Simulation summary

Q: What does r2SCAN on HSE06 geometries give for the Ba<sub>Hf</sub>–S<sub>O</sub> complex in monoclinic HfO<sub>2</sub> (P2<sub>1</sub>/c) (charge -1, spin 1/2, on the O site with 3 Hf at a mean 2.08 Å, about C1 symmetry, nucleus: O with 3 Hf at 2.06 to 2.25 Å and 1 S at 2.31 Å, 2.31 Å from the atom with the most spin) (remark: this charge is never the stable one; in a test radical the isotropic part was over 25% off the all-electron value)?
A: The isotropic ¹⁷O hyperfine coupling a is -72.4 MHz and the axial ¹⁷O hyperfine coupling b (A∥ = a + 2b) is -47.4 MHz.

Task: estimate the DFT-HSE06 result for a Sc<sub>Al</sub> center in alpha-Al<sub>2</sub>O<sub>3</sub> (R-3c) (charge -1, spin 1/2, about C1 symmetry, nucleus: O with 4 Al at 1.85 to 1.98 Å, 3.31 Å from the atom with the most spin).
Answer: isotropic ¹⁷O hyperfine coupling a -16.3 MHz, axial ¹⁷O hyperfine coupling b (A∥ = a + 2b) -1.09 MHz, quadrupole coupling eQVzz/h of ¹⁷O 2.31 MHz, field-gradient asymmetry η 0.40, net spin on the atom (in its Voronoi cell) 0.020 electrons and net s spin on the atom (in its PAW sphere) 0.002 electrons

Q: What does PBEsol on HSE06 geometries give for Sc on Zr's site in monoclinic ZrO2 (P21/c) (charge +1, spin 1, about C1 symmetry, nucleus: O with 1 Sc at 2.19 Å and 2 Zr at 2.19 to 2.30 Å, 2.73 Å from the atom with the most spin) (remark: a lower, rearranged state exists)?
A: The isotropic ¹⁷O hyperfine coupling a is -14.8 MHz, the axial ¹⁷O hyperfine coupling b (A∥ = a + 2b) is -33.0 MHz, the quadrupole coupling eQVzz/h of ¹⁷O is -6.98 MHz and the net spin on the atom (in its Voronoi cell) is 0.618 electrons.